Computed values

Q: What does HSEsol give for a (11-20)-oriented slab of Sc2InS (thickness ≈ 9 Å, indices referred to the ordered cell)?
A: The theoretical band gap is 0.00 eV.

Task: estimate the DFT-LDA result for Au substituting for Ru (AuRu) in hexagonal YRuP in P-62m (substituted fraction x = 1/9).
Answer: density of states within about 0.4 eV of the Fermi level 0.422 states/eV per atom

Q: What does r2SCAN meta-GGA give for tetragonal EuC2(1 0 0) in I4/mmm (5.7 Å thick film)?
A: The net magnetic moment is 2.31 μB per atom.

Task: estimate the r2SCAN meta-GGA result for the (100) surface of VAlO3 in P21/m (19.6 Å film) (remark: not the ground state).
Answer: ionization potential 5.00 eV

Task: estimate the DFT (PBEsol) result for a (010)-oriented slab of MgNi5 (~11 Å thick, outermost Ni replaced by Au).
Answer: net magnetic moment 0.17 μB per atom

Task: estimate the AM05 result for tetragonal MgScRhPt in P-42m (remark: doubtful: it includes the strain energy of another functional's geometry).
Answer: formation energy -0.87 eV per atom

Q: What does AM05 give for a neutral O interstitial in AuSn3Sb in P1 (30-atom cell)?
A: The density of states within about 0.4 eV of the Fermi level is 0.432 states/eV per atom.

Q: What does DFT (PBEsol) give for tetragonal HfCo2Ga5 in I4/mmm?
A: The formation energy is -0.40 eV per atom.

Task: estimate the HSE06 hybrid DFT result for the (101) surface of SrCu4Sn2 in I4/mcm (5.6 Å film).
Answer: work function 3.77 eV

Task: estimate the HSEsol result for tetragonal Cs2AuH5 in I4mm.
Answer: mean electron effective mass 0.76 electron masses

Q: What does r2SCAN meta-GGA give for the (11-20) surface of Sc4Ir2Si in R-3m (11.3 Å film)?
A: The density of states within about 0.2 eV of the Fermi level is 0.596 states/eV per atom.

Q: What does PET-MAD-S 1.6 (machine-learned potential) give for tetragonal Zr2AgIn in P4/mmm?
A: The volume is 20.8 Å³ per atom.

Task: estimate the mBEEF result for orthorhombic Ni5Ge2 in Cccm.
Answer: density of states within about 0.4 eV of the Fermi level 0.681 states/eV per atom

Q: What does r2SCAN+SOC give for the (100) surface of LaRhGa3 in I4mm (8.6 Å film)?
A: The work function is 3.95 eV.

Task: estimate the r2SCAN+SOC result for a neutral Hf vacancy (next to 6 C) in Hf6ZrC3N4 in C2/m (42-atom cell).
Answer: density of states within about 0.4 eV of the Fermi level 0.219 states/eV per atom

Q: What does rev-vdW-DF2 give for monoclinic BaPb3O4 in Pm?
A: The hole mass (harmonic mean over directions) is 0.926 m_e.